Calculated properties

LiScSe2 [Pmmn, orthorhombic]; r2SCAN meta-GGA; heat of formation: -1.80 eV/atom
WNiB2 [P21/m, monoclinic]; r2SCAN meta-GGA; heat of formation: -0.25 eV/atom
La2C3 (lanthanum sesquicarbide) [C2/m, monoclinic]; r2SCAN+rVV10; heat of formation: -0.15 eV/atom
(NO2)BrF6 (nitryl hexafluorobromate) [C2/m, monoclinic]; r2SCAN+D4; heat of formation: -0.81 eV/atom